Calculated properties

Co2PdSe4 (space group C2/m, monoclinic)
functional: r2SCAN+SOC
density of states within about 0.4 eV of the Fermi energy: 0.491 states/eV per atom
ΔH_mix relative to Pd3Se4 (C2/m) and Co3Se4 (C2/m): 0.143 meV/atom

Sc4As2SeS (space group P2/m, monoclinic)
functional: DFT (LDA)
density of states within about 0.4 eV of the Fermi energy: 0.406 states/eV per atom

Ba2SrCaS4 (space group Cmmm, orthorhombic)
functional: DFT-PBEsol
bulk modulus B_0: 51 GPa

Mn2CoSn (space group F-43m, cubic), iron substituting for tin, 12.5% Fe substitution
functional: PBEsol+DMFT
largest screened d-shell local moment in the paramagnetic phase: 3.482 μB
largest instantaneous d-shell moment m_inst: 3.640 μB

(100)-oriented TlCuBiCl6 surface (space group C2, monoclinic), thickness t = 10.4 Å
functional: DFT-r2SCAN
E_surf: 0.2 J/m²

WMo3S3Te5 (space group Pm, monoclinic)
functional: SCAN+rVV10
calculated maximum gap around the Fermi energy: 0.837 eV
calculated HOMO-LUMO energy gap ΔE_HL: 0.837 eV

Rh2O3(II)-type Fe2O3, phosphorus substituting for oxygen (site 1 of 2), 1/24 substitution
functional: DFT-HSE06
remark: doubtful: the run may have ended in a false, metastable or unconverged electronic or spin state
net spin magnetic moment per cell: 65 μB

Sc2GeTe4 (space group I-4m2, tetragonal)
functional: PET-OMat-S (machine-learned potential)
enthalpy of formation: -0.8 eV atom⁻¹

(110)-oriented TiV2Cr surface (space group P4/mmm, tetragonal), thickness t = 8.3 Å
functional: DFT-r2SCAN
mean NN distance: 2.429 Å
film thickness (nucleus to nucleus): 6.133 Å
minimum interatomic distance: 2.328 Å

α-AlF3, oxygen substituting for fluorine, 1/24 substitution
functional: DD-RSH-CAM
remark: doubtful
calculated maximum gap around the Fermi energy: 9.938 eV
observed: undoped AlF3 (R-3c): band gap 11.0 eV (approximate value)

(110)-oriented MoPt3 surface (space group Pmmm, orthorhombic), thickness t = 9.0 Å
functional: DFT-r2SCAN
density of states within about 0.2 eV of the Fermi energy: 0.864 states/eV per atom

La2AgSn2, slab cut parallel to the (100) plane, around 8 Å in thickness, indices relative to the ordered structure's axes, outermost La exchanged for Y
functional: DFT-r2SCAN
electron work function: 3.2 eV

Mo3S2Se4, 2D slab
functional: DFT-HSE06
remark: doubtful
ionisation energy: 5.7 eV

Ca2Ir4ZnGe3 (space group C222), Sb substituting for Ge (5-fold site), 1 in 9
functional: DFT-r2SCAN
substitution energy E_sub: 0.7 eV

(0001)-oriented hexagonal close-packed Ba surface, thickness t = 3.6 Å
functional: MS-PBEl
E_surf: 0.3 J/m²

LaScC (space group Pmmn), (010) surface, 9.2 Å film
functional: r2SCAN+SOC
calculated band gap E_g: 0.0 eV

ordered InP0.75Sb0.25 (space group P1, triclinic)
functional: GW (G0W0 from r2SCAN)
calculated maximum gap around the Fermi energy: 0.331 eV
calculated HOMO-LUMO energy gap ΔE_HL: 0.331 eV

Bi3SbSeTe5 (space group R3m, rhombohedral), arsenic substituting for selenium, 1/4 substitution
functional: HSE06+D3(BJ)
calculated maximum gap around the Fermi energy: 0.438 eV
calculated HOMO-LUMO energy gap ΔE_HL: 0.000 eV

delafossite CuInO2 (space group R-3m), Ca substituting for In, 1 in 7
functional: PBEsol+U
remark: doubtful: a missing or small moment may come from starting with too little spin, or none
net spin magnetic moment per cell: 0.000 μB
maximum local spin moment: 0.000 μB

HfScNi2Al10 (space group I4/mmm, tetragonal)
functional: DFT (LDA)
remark: doubtful: it includes the strain energy of another functional's geometry
enthalpy of formation: -0.5 eV atom⁻¹

K2BC3N3 (space group Fdd2, orthorhombic), phosphorus substituting for nitrogen (5-fold site), 1/12 substitution
functional: r2SCAN+D3(BJ)-ATM
substitution energy E_sub: 2.1 eV

Mo2GaB (space group P6_3/mmc, hexagonal), neutral antisite boron on the gallium sublattice, calculated in a cell of 32 atoms
functional: DFT-PBEsol
density of states within about 0.4 eV of the Fermi energy: 0.515 states/eV per atom

(110)-oriented HfRhCuZn surface (space group F-43m, cubic), thickness t = 6.6 Å
functional: DFT-HSE06
density of states within about 0.2 eV of the Fermi energy: 0.569 states/eV per atom

(001)-oriented NaPoSe2 surface (space group I4_1/amd, tetragonal), thickness t = 11.9 Å
functional: DFT-PBEsol
remark: doubtful
electron work function: 4.3 eV

Hf6HgBiPb (space group P-6)
functional: HISS
density of states within about 0.4 eV of the Fermi energy: 0.440 states/eV per atom

V3WIr4 (space group Imm2)
functional: DFT-PBEsol
enthalpy of formation: -0.4 eV atom⁻¹

AgBiF4 (space group I4_1md, tetragonal), lead substituting for bismuth, 1/4 substitution
functional: SCAN+rVV10
net spin magnetic moment per cell: 1 μB
maximum local spin moment: 0.335 μB

TiZrCN (space group R3m, rhombohedral)
functional: DFT-r2SCAN
lattice constant a: 3.170 Å
c lattice constant: 15.49 Å

TiCu5 (space group F-43m)
functional: OFR2
enthalpy of formation: 0.0 eV atom⁻¹

CdIn4Sb4Se (space group Cm, monoclinic), neutral antimony vacancy defect (site 1 of 4), 30 atoms per supercell, pure elements as reference
functional: DFT-r2SCAN
remark: doubtful: it includes the strain energy of another functional's geometry
defect formation energy: 2.4 eV

SnPb5S3Te2Se (space group Cm)
functional: DFT-PBEsol
enthalpy of formation: -0.4 eV atom⁻¹

Mg4Zr5 (space group I4/mmm), (100) surface, 9.4 Å film
functional: DFT (LDA)
electron work function: 3.6 eV